Formula & Symmetry & System & Theory & Remark & Result \\
\hline
TaB2 & P6/mmm & Sb migration by the vacancy mechanism, on Ta's site, paired with a vacancy of Ta & r2SCAN meta-GGA & this method missed its lab check; the ideal crystal is unstable in this method & Q at fixed vacancy concentration 4.93 eV \\
β-Si3N4(0001) with 6.0 OH and 6.0 NH per nm² & - & etch step (*N)Si(OH)3 + H2O(g) → *NH + Si(OH)4(g) (H2O breaking the last Si-N back bond, with a neighbouring group of the surface as the proton's relay; once the site has reacted with 2 H2O), 1.50 nm² cell & HSE06-D3(BJ)//r²SCAN+rVV10 & not checked against measurements; a better way to the gas may need less; the reference surface relaxed to a lower form; the surface is metastable, as it has a lower form & desorption energy E$_{des}$ of the volatile product 1.05 eV \\
Na adatom on Ni(111) & - & - & RPBE & the same calculation in r2SCAN+rVV10 missed its lab check on metal adatoms & adatom binding energy relative to the free atom (negative = bound) -2.023 eV \\
near-interface Al vacancy in Al$_{2}$O$_{3}$/Al$_{0.25}$Ga$_{0.75}$N(0001) & - & 3.4 Å deep in Al$_{0.25}$Ga$_{0.75}$N from interface 1, the Ga-polar (0001) face of Al$_{0.25}$Ga$_{0.75}$N in contact with Al$_{2}$O$_{3}$, 4-fold N coordinated & r2SCAN meta-GGA & one site in one model; the defect moves or rebonds away from this site; a broken-symmetry spin state; the same calculation in HSE06 missed its lab check & effective correlation energy U for defect charge q = +2 -0.70 eV; effective correlation energy U for defect charge q = +1 0.36 eV \\
H-terminated Si(100)-(2×1) (initially one H per dimer atom) with 6.8 H atoms per nm² replaced by Br & - & recoil ejection of SiBr from the surface, recoil group: whole SiBr, direction: outward normal, Si-Si bonds to surface: 3, depth of group's Si below highest atom: 2.10 Å, cell: 1.18 nm², temperature: 0 K & HSE06 on r²SCAN geometries & the same calculation in r2SCAN missed its lab check on differences between elements' cohesive energies & energy cost of removing a neutral SiBr group with both fragment and surface held rigid 6.18 eV \\
hydroxylated monoclinic HfO$_{2}$($\bar{1}$11) (2.3 terminal and 2.3 bridging OH per nm²) with OH replaced by Br at 0.8 per nm² & - & recoil ejection of Hf from the surface, kick along the outward normal to the Hf atom, which has 6 Hf-O and 1 Hf-Br bonds to the surface and lies 2.12 Å below the highest atom, 1.31 nm² cell at 0 K, one trajectory after a recoil of 22.12 eV, the departing fragment being the kicked atoms with any ligands that hung on them, less any that have broken away & r²SCAN molecular dynamics & - & m$_{sph}$ of the departing fragment at t = 147.75 fs 0.00 μ_B; m$_{sph}$ of the departing fragment at t = 203.33 fs 0.00 μ_B; m$_{sph}$ of the departing fragment at t = 245.93 fs 0.00 μ_B \\
amorphous In-Ga-Zn oxide (In:Ga:Zn = 3:1:1) & - & In atom (with a share of the trapped electrons; neighbours O at 2.16, 2.17, 2.30 and 2.36 Å; nearest metal Ga at 2.66 Å; 4.73 Å from the defect) at an O vacancy holding one H (charge -1; as H on metal; the missing O was bonded to 2 In and 1 Ga; nearest metals In at 2.0 Å, Ga at 2.2 Å, In at 2.3 Å, In at 3.4 Å and Ga at 3.6 Å) & HSE06 ΔSCF on r²SCAN geometries & not checked against measurements; a learned potential made the glass; metals trap two of the electrons, and in HSE06 such forms are almost never as stable as charge +1; without the cell's charged background, about 0.2 eV higher per unit of positive charge & ΔBE(In 3d) relative to the In mean in the defect-free film -0.18 eV \\
Ge adatom on bare MgO(100) & - & - & GGA-PBEsol & the same calculation in r2SCAN+rVV10 missed its lab check on barriers; assumes that the spin changes freely along the path & hopping diffusion barrier E$_{hop}$ along the lowest-barrier direction 0.578 eV \\
amorphous 1:3:6 indium-gallium-zinc oxide & - & Ga atom (bonded to 4 O; 3.55 Å from the defect) at an O vacancy (charge 0; the missing O was bonded to 2 Ga and 1 Zn; nearest metals Ga at 1.5 Å, Ga at 1.6 Å, Zn at 2.4 Å, Ga at 3.3 Å and Zn at 3.5 Å) & r2SCAN meta-GGA & such values missed their lab check; a learned potential made the glass & gallium-71 quadrupolar coupling C_Q 17.7 MHz; electric field gradient asymmetry parameter 0.60 \\
cubic Y$_{2}$O$_{3}$ & - & O self-interstitial, overall spin moment 1 μB when the defect charge is -1, 0 μB when it is -2 & DD-r²SCAN & one charge is never the lowest (negative U); the host also self-traps holes; such values missed their lab check & vertical PL energy, valence band hole captured by the defect at q = -2 0.97 eV; vertical optical ionization energy, hole to the valence band, initial charge state -1 4.14 eV \\
SiCl$_{4}$ + CH$_{3}$C(O)OH → SiCl$_{3}$OC(CH$_{3}$)(O) + HCl protolysis transition state in the gas phase & - & S = 0 pathway & ωB97X-D3(BJ) & - & length of the breaking Si–Cl bond 2.56 Å; order of the breaking silicon-chlorine bond from Mayer analysis 0.51; length of the breaking H–O bond 1.15 Å; order of the breaking hydrogen-oxygen bond from Mayer analysis 0.54; forming Si–O bond length 1.72 Å; BO_Mayer(Si–O) of the forming bond 0.90 \\
reaction of HF$_{2}$⁻ with the SiGe oxide model cluster Ge(OH)F$_{2}$-OSiH$_{3}$ in water that breaks the Ge–O bond & - & 3 additional explicit water molecules, 1 M etchant, associative mechanism & LC-ωPBE-D3(BJ)/SMD//B3LYP-D4 & this method missed its lab check & activation free energy at 25 °C (largest rise from the reactants or any earlier minimum, on or off the pathway) 44.6 kJ mol⁻¹; decadic logarithm of the Eyring–Polanyi rate per bond in s⁻¹ at 25 °C with etchant at 1 mol dm⁻³ 5.0 \\
clean (110)-oriented GaP surface & - & reaction Bi(CH3)3(g) → Bi(CH3)2* + CH3* (dissociative adsorption; Bi(CH3)2 goes to the P atom and CH3 to the Ga atom) at two bonded surface atoms (bare Ga and bare P), A$_{cell}$ = 1.25 nm² & r²SCAN+rVV10 & its k-points omit Γ, so the gap may be too wide & highest occupied orbital energy E$_{HOMO}$ of the unreacted slab (vacuum level at zero) -5.79 eV; pre-reaction slab LUMO (vs. vacuum) -3.92 eV \\
tetragonal MgZnSe$_{2}$ (magnesium zinc selenide) & No. 115 & Mn atom occupying a Zn lattice site, chemically ordered alloy & r²SCAN+rVV10 & - & QTAIM charge of the Mn atom with the defect in the +1 charge state 1.17 e; QTAIM charge of the Mn atom with the defect in the 0 charge state 1.14 e \\
gas-phase dissociative ionization e⁻ + Hf(NMe2)3(O2CH) → Hf(NMe2)2(O2CH)⁺ + NMe2 + 2 e⁻ & - & - & ωB97M-V//ωB97X-D3(BJ) & not checked against measurements & minimum energy thermochemically required for the reaction at 0 K 9.26 eV \\
orthorhombic Pca2₁ ZrO$_{2}$ & - & (101) film, ε$_{biax}$ = +2%, homogeneous ferroelectric switching with a tetragonal intermediate structure & DFT-LDA & the same calculation in r2SCAN+rVV10 missed its lab check; real films switch at far lower fields & intrinsic E$_{c}$ from the steepest slope of the path (forward) 7.8 MV/cm; intrinsic coercive field from max. dE/dP along the path, backward switching 7.8 MV/cm \\
gaseous InBrI & - & name: bromoiodoindium & binary-encounter-Bethe (BEB) theory on G0W0 levels//ωB97X-D3(BJ) & not checked against measurements & Maxwellian electron-impact ionization rate coefficient at T$_{e}$ = 2 eV 7.9e-16 m³/s; Maxwellian electron-impact ionization rate coefficient at T$_{e}$ = 3 eV 5.5e-15 m³/s; Maxwellian electron-impact ionization rate coefficient at T$_{e}$ = 5 eV 3e-14 m³/s; Maxwellian electron-impact ionization rate coefficient at T$_{e}$ = 10 eV 1.3e-13 m³/s \\
Na-substituted perovskite KTaO$_{3}$ (6 Na on K sites per 8 formula units) & - & stress-free P42mc structure, one SQS configuration & DFT-LDA & not checked against measurements & computed band gap 2.5 eV \\
amorphous 2:3:1 indium-gallium-zinc oxide & - & O atom (bonded to 1 In, 2 Ga and 1 Zn at 1.94 to 2.24 Å), melt-quench model no. 5, without defects & r²SCAN with semicore states & such values missed their lab check; a learned potential made the glass & ¹⁷O quadrupole coupling constant (C_Q) -1.00 MHz \\
InGaZnO4 & P2/m & Ga on Zn's site next to a vacancy of In, with its cations ordered, on the In site with 6 O neighbours at a mean 2.19 Å, net spin 2 μB at charge 0 and 1 μB at charge -1 & HISS & one charge is never the lowest (negative U); the same atoms are lower as another defect & mass-weighted displacement ΔQ between charge states 0 and -1 3.63 amu^½ Å; maximum ionic displacement between the 0 and -1 charge states 0.22 Å \\
Q³ α-cristobalite SiO$_{2}$(101) surface (4.9 SiOH nm⁻²) & - & band of the Si-O stretch of O bonded to Hf and Si (mixed with the Hf-O stretch of O bonded to Hf and Si; one mode per cell) at the reacting site before the step Hf-O-H* + AlMe3 → Hf-O-AlMe2* + CH4 (earlier: HfCl4 binds at O-H and loses Cl as HCl, then H2O replaces the grafted group's Cl with OH, releasing HCl (three times)), 1.6 nm² per periodic cell & GGA-PBEsol & not checked against measurements; rough, from few k-points & IR intensity per cell summed over both in-plane directions 30 km/mol \\
(100) LiF & - & reaction Li* + F* + CH3SH(g) → Li vacancy + Li(SCH3)(g) + HF(g) at a top Li atom (originally bonded to 5 F), 1.18 nm² slab cell & rev-vdW-DF2//r²SCAN+rVV10 & r2SCAN+rVV10 missed its lab check on which materials etch & net reaction energy per atom removed 4.65 eV \\
In-for-Al substitution at the (21$\bar{3}$0) 180° domain wall of wurtzite-structure AlN & - & an IDB* broken by a kink at every 2.5 cells, which steps forward by shifting these kinks along, carrying one defect of charge 0 on every 123 Å² of wall & r²SCAN+rVV10 & - & minimum In bond length at the lowest-energy domain-wall site 2.09 Å; Bader charge on In at the lowest-energy domain-wall site 1.56 e; shortest In bond length in the preferred domain 2.09 Å; Bader partial charge of the indium atom in its preferred domain 1.56 e \\
W & Im-3m & Hf migration by the vacancy mechanism, on W's site, paired with a vacancy of W & r2SCAN meta-GGA & - & QTAIM (Bader) net atomic charge of Hf at the saddle point 1.33 e; Hf magnetic moment at the saddle point 0 μ_B; V$_{rel}$ (saddle point) -0.5 Å³; shortest Hf–W separation in the transition-state geometry 2.76 Å \\